With harmonic transition-state theory on optB88-vdW//rev-vdW-DF2, we obtain for MoO(NH2)Cl2* → MoO(HCl)(NH)Cl* on the Mo/N-terminated β-Mo2N(001) surface (remark: the same calculation in rev-vdW-DF2 missed its lab check on barriers) a log10 of the forward rate constant in s⁻¹ (200 °C) of -14.3, a log10 of the forward rate constant in s⁻¹ (300 °C) of -9.3, a log10 of the forward rate constant in s⁻¹ (400 °C) of -5.8 and a log10 of the backward rate constant in s⁻¹ (300 °C) of 10.1.
Calculations on a shorted capacitor of tetragonal (P4mm) BaTiO3 (001) between Rh(001) electrodes (16 cation planes thick, ending in TiO2 below and BaO above, fcc Rh strained to fit the film, abrupt single-domain model, polarized toward the top interface) with PBEsol with a finer k-mesh on r²SCAN+rVV10 geometries (remark: the same calculation in HSE06 missed its lab check) yield an electron barrier (interface that the polarization points away from) of 0.30 eV, an electron barrier (interface that the polarization points toward) of 0.61 eV, a hole barrier (interface that the polarization points away from) of 1.53 eV and a hole barrier (interface that the polarization points toward) of 1.22 eV.
With PBE0-D3(BJ)//ωB97X-D3(BJ), we obtain for gas-phase dissociative attachment (e + Pd(PF3)2 → PF3⁻ + Pd(PF3)) (remark: not checked against measurements) a thermochemical threshold energy at 0 K of 1.54 eV.
With DFT-r2SCAN, we obtain for antimony-doped 3C-SiC (F-43m) with [Sb_C] = 4.5×10²⁰ cm⁻³ (0.926% of that sublattice) (neutral dopants in a periodic supercell, undoped r2SCAN lattice parameters, without SOC) (remark: not checked against measurements) a band velocity relative to the undoped band's (corrected for the array's band folding, at the Fermi surface) of 1, a spectral weight kept by the unfolded band (at the Fermi surface) of 82 %, a share of the band on Sb (at the Fermi surface) of 2.7 % and a share of the band on the replaced atom before doping (at the Fermi surface) of 0.3 %.
With DFT-r2SCAN, we obtain for N on O's site in amorphous In-Ga oxide (In:Ga = 3:1) (at an O site originally bonded to Ga at 2.01 Å, In at 2.07 Å, In at 2.08 Å, In at 2.28 Å, Fermi level at the conduction band minimum, against ½N2 and ½O2) (remark: a learned potential made the glass; not checked against measurements, and a related check on crystals missed; a single hole may be bound too weakly; one site in one model) a formation energy (charge 0) of 4.83 eV.
Calculations on an O atom (bonded to 4 In; 3.05 Å from the defect) at an O vacancy (charge +2; the missing O was bonded to 2 In and 2 Zn; nearest metals Zn at 2.1 Å, In at 2.3 Å, In at 2.5 Å, Zn at 3.0 Å and Zn at 3.1 Å) in indium zinc oxide (amorphous, 1 In per 1 Zn) with DFT-r2SCAN (remark: such values missed their lab check; a learned potential made the glass) yield a quadrupole coupling C_Q of ¹⁷O of -1.81 MHz and a field-gradient asymmetry η of 0.63.
Calculations on gaseous AlF2(CO) (name: carbonyldifluoroaluminium) with ωB97M-V//ωB97X-D3(BJ) (remark: not checked against measurements) yield an adiabatic ionization energy of 7.33 eV.
Calculations on Mo-substitutional In in freestanding ML 2H-MoS2 with DFT-HSE06 (remark: such values missed their lab check) yield a transition level above valence band (+1/0) of 0.16 eV, a transition level below conduction band (+1/0) of 2.06 eV, a transition level relative to the vacuum level (+1/0) of -6.22 eV, a transition level above valence band (0/-1) of 1.37 eV, a transition level below conduction band (0/-1) of 0.86 eV and a transition level relative to the vacuum level (0/-1) of -5.01 eV.
Calculations on substitutional Ta on the Al site in Al7InN8 (Cm, No. 8) (ordered compound, not a random alloy, Wyckoff site 4b, 4 × N at d_avg = 1.90 Å) with r²SCAN with HSE06 band edges yield a zero phonon line (hole capture at charge +1) of 3.22 eV, a relaxation energy (hole capture at charge +1) of 0.93 eV, a mean phonon energy (hole capture at charge +1) of 74 meV, a lower bound on the Huang Rhys factor (hole capture at charge +1) of 12.5, a classical barrier to nonradiative capture (hole capture at charge +1) of 1.41 eV and an emission width at 300 K (hole capture at charge +1) of 0.65 eV.
With ωB97M-V//ωB97X-D3(BJ), we obtain for the polar dissociation of an isolated CH2(SiH3)2 molecule by electron impact to isomerized SiH3CHSiH3⁺ and H⁻ (parent molecule: 1,3-disilapropane) (remark: not checked against measurements) a thermochemical threshold energy at 0 K of 9.68 eV.
With HSE06 on r²SCAN geometries, we obtain for a Ga atom (bonded to 5 O; 3.98 Å from the defect) at interstitial H (charge +1; as a hydroxyl; nearest metals Zn at 2.5 Å, In at 2.6 Å, Zn at 2.6 Å, In at 2.8 Å and In at 3.0 Å) in amorphous InGaZnO4 of low density (4.75 g/cm³) (remark: such values missed their lab check; a learned potential made the glass) a quadrupole coupling C_Q of ⁷¹Ga of 10.1 MHz.
With transition-state theory on HSE06-D3(BJ)//r²SCAN+rVV10 with a CCSD(T) cluster correction, we obtain for the etch step (*Ge)SiCl3 + Cl(g) → *Ge• + SiCl4(g) (Cl• breaking the last Si-Ge back bond, from the Si side; once the site has reacted with 2 Cl2; Ge in place of two of the site's Si neighbours) on Cl-terminated Si(100)-(2×1), one Cl per dimer atom (A = 1.18 nm² per surface cell) (remark: this method missed its lab check on barriers; includes the strain of a crowded layer; semilocal DFT tends to lower or remove radicals' barriers) a log10 of the rate constant of crossing the barrier in s⁻¹ (from the adsorbed state, 25 °C) of 2.8.
Calculations on an O vacancy near the interface of amorphous HfO2 on amorphous Al2O3 (0.1 Å into the amorphous Al2O3 from interface 1, total charge +1, reaction: H in the O vacancy → the vacancy + H on a nearby anion) with DFT-r2SCAN (remark: one path at one site in one model; only H's modes are counted; not checked against measurements) yield a zero-point correction to the forward barrier (with hydrogen) of -0.052 eV, a zero-point correction to the forward barrier (with deuterium) of -0.037 eV, a zero-point correction to the reverse barrier (with hydrogen) of -0.132 eV, a zero-point correction to the reverse barrier (with deuterium) of -0.093 eV, a zero-point correction to the reaction energy (with hydrogen) of 0.080 eV and a zero-point correction to the reaction energy (with deuterium) of 0.056 eV.
Calculations on the aqueous-phase attack of the NH2O⁻ ion that cleaves the Si–N bond of Si(NH2)3-NH2 (a cluster representing silicon nitride) (1 M etchant, 3 more waters treated explicitly, associative channel) with LC-ωPBE-D3(BJ)/SMD//B3LYP-D4 (remark: this method missed its lab check) yield a Gibbs energy of the product complex relative to the separated reactants (25 °C) of -11.1 kJ/mol.
Calculations on Mn dopant at the fcc-Cu Σ19[1-10](331) STGB (replacing Cu at the most compressed boundary site, coverage of one solute atom per 1.11 nm²) with DFT-r2SCAN (remark: this method missed its lab check) yield a segregation energy from a substitutional site in bulk Cu (negative if bound) of 0.12 eV.
With r²SCAN+rVV10, we obtain for polar orthorhombic (Pca21) Hf0.5Zr0.5O2 with Ca on 6.25% of the cation sites and compensating vacancies on 3.12% of the O sites ((111) film at +2% biaxial strain, one quasi-random Hf15Zr15Ca2O62 cell, single domain, axis 1 the long one and 3 along the polarization as counted from fluorite) (remark: not checked against measurements) a piezoelectric constant e33 of -0.85 C/m², a piezoelectric constant e31 of -1.25 C/m², a piezoelectric constant e32 of -1.66 C/m², a piezoelectric constant e15 of -0.10 C/m² and a piezoelectric constant e24 of 0.77 C/m².
Calculations on (Lu, Nb) co-doped monoclinic ZrO2 (P21/c) with 3.12% Lu and 3.12% Nb on the cation sites (zero pressure, one Zr30LuNbO64 SQS) with r²SCAN+rVV10 yield an effective coordination number of Lu of 6.8, a mean bond length of Lu of 2.223 Å, an effective coordination number of Zr of 6.7, a mean bond length of Zr of 2.142 Å, an effective coordination number of Nb of 6.4 and a mean bond length of Nb of 2.044 Å.
With RPBE on rescaled r²SCAN geometries, we obtain for a freestanding nanowire (growth direction [001], diameter 0.48 nm) of dinickel silicide (Pnma, No. 62) (12-atom Ni8Si4 repeat unit) (remark: functionals differ widely on its moments; its moments gain little, and may vanish with more k-points) a density of states at the Fermi level of 0.751 states/(eV atom).
Calculations on the first intermediate in the aqueous cleavage of the Si-H bond of Si(SiH3)(PH2)(OH)-H (a cluster model of silicon with phosphorus) by F⁻ (3 further explicit waters, etchant at 1 mol/L, associative path; at this point: adduct) with ωB97M-V/SMD//B3LYP-D4 yield a Si-H Wiberg bond order (bond to the leaving group) of 0.86, an intrinsic atomic orbital charge on the central Si of 1.02 e, an intrinsic atomic orbital charge on the leaving H of -0.20 e and a Si-F Wiberg bond order (new bond) of 0.38.
Calculations on the reaction Al-O + H2O → Al-OH + H-O of one molecule with one Al-O bond in non-crystalline Zr2Al2O7 (one typical bond, r(Al–O) = 1.82 Å, CN(attacked Al) = 5 O, CN(leaving O) = 1 Al + 2 Zr, θ at O = 108°, 136° relative to the bond) with PBE0-D3(BJ) on r²SCAN+rVV10 geometries (remark: a learned potential made the glass) yield a calculated gap of the cell at Γ (before the molecule comes) of 6.20 eV and a calculated gap of the cell at Γ (with the molecule beside it, before it reacts) of 6.26 eV.
Calculations on the band of the symmetric N-H stretch of NH2 bonded to Si (3 modes per cell) on amorphous Si3N4 surface terminated with 4.3 NH2 and 4.3 NH groups per nm² (A_cell = 1.2 nm²) with rev-vdW-DF2 (remark: such values missed their lab check in r2SCAN+rVV10; one small patch, and a learned potential made the glass) yield a harmonic wavenumber (intensity-weighted mean) of 3380 cm-1.
Calculations on the gas-phase protolysis CuCl + (CH3)2NNH2 → Cu(CH3N(CH3)NH) + HCl with collision-limit rate theory on PW6B95-D3(BJ)//ωB97X-D3(BJ) (remark: the same calculation in ωB97M-V missed its lab check on rates; no saddle was found, and the real rate may be far lower; the pair may be trapped as a complex) yield a log10 of an upper bound on the rate constant in cm³ molecule⁻¹ s⁻¹ (100 °C, high-pressure limit) of -24.9, a log10 of an upper bound on the rate constant in cm³ molecule⁻¹ s⁻¹ (200 °C, high-pressure limit) of -21.7, a log10 of an upper bound on the rate constant in cm³ molecule⁻¹ s⁻¹ (300 °C, high-pressure limit) of -19.6 and a log10 of an upper bound on the rate constant in cm³ molecule⁻¹ s⁻¹ (400 °C, high-pressure limit) of -18.1.
Calculations on hafnium lead carbide MAX phase (crystal structure from r2SCAN) with r²SCAN + Boltzmann transport with a constant relaxation time (remark: this method missed its lab check on Hall coefficients for a constant mean free path; so anisotropic that a polycrystal's value can lie far from the mean) yield an ordinary weak-field Hall coefficient at 295 K (negative if electron-like) (field along a) of -4.48 ×10⁻¹⁰ m³/C, an ordinary weak-field Hall coefficient at 295 K (negative if electron-like) (field along c) of -1.18 ×10⁻¹⁰ m³/C and an ordinary weak-field Hall coefficient at 295 K (negative if electron-like) (averaged over directions) of -3.38 ×10⁻¹⁰ m³/C.
With ωB97X-D3(BJ), we obtain for gaseous SnCl2 (name: tin dichloride) a Hirshfeld charge on the Sn atom of 0.49 e and a Hirshfeld charge on each Cl atom of -0.24 e.